Computed values

| compound | case | theory | remark | result |
|---|---|---|---|---|
| wet-etch step in which aqueous OH⁻ breaks the Ga-P bond of the GaP cluster model Ga(OH)2(H2O)-PH2 | 2 further explicit waters, etchant at 1 mol/L, an alternative to the lowest path found, hydrolysis | PBE0-D3(BJ)/SMD//B3LYP-D4 | this method missed its lab check; the metal has fewer neighbors than in many solids, so may react far more easily than its film; the metal may hold too few waters; ωB97M-V's barriers on metals are below measured ones | maximum Gibbs energy rise from the reactants or any minimum to a later transition state at 25 °C 104.0 kJ/mol |
| reaction in which HO2⁻ in water oxidizes the silicon–silicon bond of the Si model cluster Si(OH)F2-SiH3 | stepwise oxidative pathway, 1 M etchant, 3 added explicit waters | LC-ωPBE-D3(BJ)/SMD//B3LYP-D4 | this method missed its lab check | maximum Gibbs energy rise from the reactants or any minimum to a later transition state at 25 °C 45.0 kJ/mol; common logarithm of the transition-state theory (TST) rate per bond per second in 1 molar etchant at 25 °C 4.9 |
| aqueous oxidation of the Si-H bond of Si(OSiH3)3-H (a cluster model of silicon's native oxide) by H2O2 | stepwise oxidative pathway, 1 M etchant, 3 added explicit waters | PBE0-D3(BJ)/SMD//B3LYP-D4 | this method missed its lab check | maximum Gibbs energy rise from the reactants or any minimum to a later transition state at 25 °C 105.2 kJ/mol; common logarithm of the transition-state theory (TST) rate per bond per second in 1 molar etchant at 25 °C -5.6 |
| etch reaction of Si(OH)3-SiH3 with HF + HCl (silicon cluster model, Si-Si bond breaking, aqueous) | associative mechanism, 3 additional explicit waters, preformed etchant complex at 1 mol/L | ωB97M-V/SMD//B3LYP-D4 | this method missed its lab check | maximum Gibbs energy rise from the reactants or any minimum to a later transition state at 25 °C 89.3 kJ/mol; common logarithm of the transition-state theory (TST) rate per bond per second with 1 molar pre-associated etchant at 25 °C -2.9 |
| the aqueous oxidation of the Ge-H bond of Ge(OH)3-H by peracetic acid | 3 further explicit waters, etchant at 1 mol/L, multistep oxidation | ωB97M-V/SMD//B3LYP-D4 | this method missed its lab check; B3LYP-D4 and ωB97M-V disagree, so the saddle may be misplaced; probably too high, as this functional overestimates saddles with a long O-O bond; ωB97M-V's barriers for Ge and SiGe are far above those from measured etch rates | maximum Gibbs energy rise from the reactants or any minimum to a later transition state at 25 °C 135.3 kJ/mol; common logarithm of the transition-state theory (TST) rate per bond per second in 1 molar etchant at 25 °C -10.9; log10 of the bimolecular Eyring rate constant per bond (L mol⁻¹ s⁻¹, 25 °C, dilute limit) -10.9 |
| Ge(GeH3)2(SiH3)-H + OH⁻ (aqueous Ge-H cleavage, SiGe cluster model) | 3 additional explicit water molecules, 1 M etchant, direct pathway without adduct formation | ωB97M-V/SMD//B3LYP-D4 | this method missed its lab check; ωB97M-V's barriers for Ge and SiGe are far above those from measured etch rates | maximum Gibbs energy rise from the reactants or any minimum to a later transition state at 25 °C 124.3 kJ/mol; common logarithm of the transition-state theory (TST) rate per bond per second in 1 molar etchant at 25 °C -9.0; log10 of the bimolecular Eyring rate constant per bond (L mol⁻¹ s⁻¹, 25 °C, dilute limit) -9.0 |
| hydrolysis of the Si–O bond of Si(OSiH3)(CH3)2-OSiH3 (a low-k organosilicate cluster model) in aqueous solution | neat H₂O, 3 added explicit H₂O, associative route other than the lowest-lying one located | ωB97M-V/C-PCM//B3LYP-D4 | this method missed its lab check | maximum Gibbs energy rise from the reactants or any minimum to a later transition state at 25 °C 140.0 kJ/mol |
| aqueous-phase hydrolysis of the Si-Ge linkage by water in the Si(GeH3)(OH)2-GeH3 cluster representing SiGe | +3 explicit H2O, pure H2O, direct, no adduct, not the lowest path found | r2SCAN-D4/SMD//B3LYP-D4 | this method missed its lab check; ωB97M-V's barriers for Ge and SiGe are far above those from measured etch rates | maximum Gibbs energy rise from the reactants or any minimum to a later transition state at 25 °C 70.3 kJ/mol |
| aqueous cleavage of the Si-O bond of Si(OH)-O at a corner of the cube Si8O12, whose other corners bear H (a cluster model of SiO2) by HF | associative pathway, 3 additional explicit waters, etchant concentration 1 mol/L | r2SCAN-D4/SMD//B3LYP-D4 | this method missed its lab check | maximum Gibbs energy rise from the reactants or any minimum to a later transition state at 25 °C 54.0 kJ/mol; common logarithm of the transition-state theory (TST) rate per bond per second in 1 molar etchant at 25 °C 3.3 |
| Ge–Si bond oxidation in Ge(SiH3)(OH)2-SiH3 (SiGe model cluster) by aqueous HO2⁻ | stepwise oxidative pathway, 1 M etchant, 6 added explicit waters | PBE0-D3(BJ)/SMD//B3LYP-D4 | this method missed its lab check; ωB97M-V's barriers for Ge and SiGe are far above those from measured etch rates | maximum Gibbs energy rise from the reactants or any minimum to a later transition state at 25 °C 20.9 kJ/mol; common logarithm of the transition-state theory (TST) rate per bond per second in 1 molar etchant at 25 °C 9.1 |
| Si–Cl bond cleavage in SiCl2(OH)-Cl by OH⁻ in aqueous solution | 3 additional explicit water molecules, 1 M etchant, direct pathway without an adduct, not the lowest path found | LC-ωPBE-D3(BJ)/SMD//B3LYP-D4 | this method missed its lab check | maximum Gibbs energy rise from the reactants or any minimum to a later transition state at 25 °C 73.5 kJ/mol |
| aqueous cleavage of the B-O bond of [B(OH)F2-OSiH3]⁻ (a cluster model of borosilicate glass) by water | 3 further explicit waters, in pure water, dissociative path | r2SCAN-D4/SMD//B3LYP-D4 | this method missed its lab check; rough, as its top isn't a saddle | maximum Gibbs energy rise from the reactants or any minimum to a later transition state at 25 °C 90.6 kJ/mol; log10 k (Eyring, per bond, k in s⁻¹, 25 °C, pure water) -3.1 |
| wet-etch step in which aqueous HF2⁻ breaks the Ge-O bond of the GeO2 cluster model Ge(OH)3-OGe(OH)3 | associative pathway, 3 additional explicit waters, etchant concentration 1 mol/L | ωB97M-V/C-PCM//B3LYP-D4 | this method missed its lab check | maximum Gibbs energy rise from the reactants or any minimum to a later transition state at 25 °C 17.0 kJ/mol; common logarithm of the transition-state theory (TST) rate per bond per second in 1 molar etchant at 25 °C 9.8 |
| aqueous cleavage of the Sb-O bond of Sb(OH)2-OSb(OH)2 (a cluster model of the native oxide of a III-V compound of Sb) by acid hydrolysis with H3O⁺ | 3 additional explicit H₂O, etchant at 1 mol L⁻¹, alternative pathway (associative) rather than the lowest found | ωB97M-V/C-PCM//B3LYP-D4 | this method missed its lab check; rough, as a constrained structure stands in for a saddle; probably too high, as the hydronium must stay beside the bond | maximum Gibbs energy rise from the reactants or any minimum to a later transition state at 25 °C 41.6 kJ/mol |
| the aqueous cleavage of the Si-N bond of Si(OH)3-NHCH3 (a cluster model of SiCN) by HF2⁻ | 3 further explicit waters, etchant at 1 mol/L, associative path | LC-ωPBE-D3(BJ)/SMD//B3LYP-D4 | this method missed its lab check; ωB97M-V's Si-N barriers are far below those from measured etch rates | maximum Gibbs energy rise from the reactants or any minimum to a later transition state at 25 °C 28.5 kJ/mol; common logarithm of the transition-state theory (TST) rate per bond per second in 1 molar etchant at 25 °C 7.8 |
| aqueous-phase Si–N bond breaking by H3PO4 in silicon nitride modeled by the Si(NH2)2F-N(SiH3)2 cluster | associative pathway, 3 additional explicit waters, etchant concentration 1 mol/L | LC-ωPBE-D3(BJ)/SMD//B3LYP-D4 | this method missed its lab check; probably overstates the barrier, as another protonated group would leave first; ωB97M-V's Si-N barriers are far below those from measured etch rates | maximum Gibbs energy rise from the reactants or any minimum to a later transition state at 25 °C 41.8 kJ/mol; common logarithm of the transition-state theory (TST) rate per bond per second in 1 molar etchant at 25 °C 5.5 |